Calculated properties

Within HSE06, a (010)-oriented monoclinic Ba$_6$PtS$_5$ surface in C2/m, #12 (13.4 Å thick) is found to have an electron affinity of 1.76 eV.
a (010)-oriented orthorhombic CsNa$_2$F$_3$ surface in Immm, #71 (9.1 Å thick) was studied in SOGGA, where its electron affinity equals 1.02 eV.
Within r²SCAN+D3(BJ), a (10$\bar{1}$0)-oriented trigonal SrZnO$_2$ surface in P3$_1$21, #152 (11.4 Å thick) is found to have an electron affinity of 2.05 eV.
The (11-20) surface of CsLuTe2 in P63/mmc (6.6 Å film) was studied in HSE06, where its electron affinity equals 2.30 eV.
Within HSE06, a (10$\bar{1}$0)-oriented hexagonal Ca$_3$STe$_2$ surface in P6$_3$/mmc, #194 (11.0 Å thick) (remark: doubtful: the cells may differ in a second way, such as a distortion that only some of them made, so their differences needn't come from the stated change) is found to have an electron affinity of 3.36 eV.
a (010)-oriented orthorhombic Rb$_2$NiS$_2$ surface in Immm, #71 (10.7 Å thick) was studied in r2SCAN, where its electron affinity equals 3.46 eV.
a (11$\bar{2}$0)-oriented trigonal Ga$_3$BN$_2$P$_2$ surface in P3m1, #156 (8.3 Å thick) was studied in r²SCAN+SOC, where its electron affinity equals 4.15 eV.
Within r²SCAN+D3(BJ)-ATM, a (010)-oriented orthorhombic SrLaAgSTe$_2$ surface in Cmcm, #63 (21.6 Å thick) is found to have an electron affinity of 2.48 eV.
Within r²SCAN+D3(BJ), a two-dimensional structure of trigonal ordered Ga$_{0.5}$Al$_{0.5}$Se$_{0.5}$S$_{0.5}$ in P3m1, #156 (4L) (remark: doubtful) is found to have an electron affinity of 3.34 eV.
Within LDA, a (11$\bar{2}$0)-oriented rhombohedral ordered Ga$_{0.5}$Al$_{0.5}$P surface in R$\bar{3}$m, #166 (9.6 Å thick) is found to have an electron affinity of 4.51 eV.
A (010) slab of LaPTe (slab thickness of about 8 Å, indexed in the ordered cell, Te atoms nearest the surface replaced with Se) was studied in r2SCAN, where its electron affinity equals 4.10 eV.
a (100)-oriented tetragonal KHI$_2$ surface in I4/mcm, #140 (3.9 Å thick) was studied in HSE06, where its electron affinity equals 1.94 eV.
Within PBEsol, a (010)-oriented monoclinic Tl$_2$Cu$_2$ZrS$_4$ surface in C2/m, #12 (3.7 Å thick) is found to have an electron affinity of 4.31 eV.
Within HSE06, a (110)-oriented monoclinic SnSi$_2$Ge$_3$ surface in C2/m, #12 (7.9 Å layer with hydrogen surface passivation) is found to have an electron affinity of 3.26 eV.
A sheet of Hf2ZrTi2S10 in C2/m (2 layers) was studied in HSE06+D3(BJ), where its electron affinity equals 5.38 eV.
Within LDA, the (010) surface of CsAuSe3 in C2/c (13.1 Å film) is found to have an electron affinity of 3.87 eV.